First-principles data

Calculations on triclinic Tl₂PdAs₂Se₅ (P1̄) with r2SCAN+rVV10 yield a net moment of 0.0 μB/atom. Calculations on orthorhombic HoYRu₂B₄ (Pmn2₁) with r2SCAN meta-GGA (remark: 4f moments left out) yield a net moment of 0.0 μB/atom. Calculations on orthorhombic In₄GaN₅ (Pna2₁) with r2SCAN+rVV10 yield a net moment of 0.0 μB/atom. Calculations on orthorhombic scandium monocarbide (Immm) with DFT (PBEsol) yield a net moment of 0.0 μB/atom. Calculations on orthorhombic Ca₃MgAg₃ (Cmcm) with DFT (PBEsol) yield a net moment of 0.0 μB/atom. Calculations on monoclinic InGa₃S₄ (P2₁/m) with r2SCAN+rVV10 yield a net moment of 0.0 μB/atom. Calculations on TiRe3Ru2B9 (P-62m) with r2SCAN meta-GGA yield a net moment of 0.0 μB/atom. With r2SCAN meta-GGA, we obtain for hexagonal nickel monogermanide (P6/mmm) a net moment of 0.0 μB/atom. With DFT (PBEsol), we obtain for HfAlAs (P4/nmm) a net moment of 0.0 μB/atom. With r2SCANh, we obtain for monoclinic RaCeN₂ (Cm) a net moment of 0.0 μB/atom. Calculations on monoclinic Ba₁₂Rh₅Ag (C2/m) with r2SCAN+rVV10 yield a net moment of 0.0 μB/atom. Calculations on rhombohedral cadmium metatitanate (R3c) with r2SCAN meta-GGA yield a net moment of 0.0 μB/atom. With r2SCAN+rVV10, we obtain for hexagonal quicksilver (P6/mmm) a net moment of 0.0 μB/atom. Calculations on tetragonal Ti₈O₅N₃F₈ (P4/mmm) with r2SCAN meta-GGA yield a net moment of 0.0 μB/atom. Calculations on Si7Se2 (I-4m2) with r2SCAN+rVV10 yield a net moment of 0.0 μB/atom. With r2SCAN+rVV10, we obtain for AcZnIn (P63mc) a net moment of 0.0 μB/atom. With r2SCAN meta-GGA, we obtain for orthorhombic DyAlB₄ (Pbam) (remark: 4f moments left out) a net moment of 0.0 μB/atom. Calculations on NiSeS (Imma) with r2SCAN+rVV10 yield a net moment of 0.0 μB/atom. With r2SCAN+rVV10, we obtain for rhombohedral InAlSe₃ (R3m) a net moment of 0.0 μB/atom. With r2SCAN+rVV10, we obtain for tetragonal Hg₂ZnAu₂Te₄ (I4̄2m) a net moment of 0.0 μB/atom. Calculations on tetragonal Ta₅W₄B₂ (P4/mbm) with r2SCAN meta-GGA yield a net moment of 0.0 μB/atom. Calculations on SrLaVO5 (P21/c) with r2SCAN meta-GGA yield a net moment of 0.0 μB/atom. With r2SCAN meta-GGA, we obtain for tetragonal Sc₂ZnC (P4/nmm) a net moment of 0.0 μB/atom. Calculations on cubic AgWO₃ (Pm3̄m) with r2SCAN meta-GGA yield a net moment of 0.0 μB/atom. Calculations on cubic Pb₂Ac₂O₇ (Fd3̄m) with r2SCAN meta-GGA yield a net moment of 0.0 μB/atom. Calculations on trigonal Sb₄Te₅ (P3̄m1) with vdW-DF-cx yield a net moment of 0.0 μB/atom. Calculations on hexagonal zinc monosulfide (P6₃/mmc) with HSE06 hybrid DFT yield a net moment of 0.0 μB/atom. Calculations on trigonal TiFe₄Co₂Al₂Si₃ (P3̄m1) with r2SCAN meta-GGA yield a net moment of 0.0 μB/atom. With r2SCAN meta-GGA, we obtain for Cd4Sb4AsP3 (C2) a net moment of 0.0 μB/atom. Calculations on monoclinic KAsP₂O₇ (P2₁/c) with r2SCAN meta-GGA yield a net moment of 0.0 μB/atom. Calculations on orthorhombic ZnSnO₂ (Pnnm) with r2SCAN+rVV10 yield a net moment of 0.0 μB/atom. Calculations on rhombohedral germanium(II) iodide (R3̄m) with rev-vdW-DF2 yield a net moment of 0.0 μB/atom.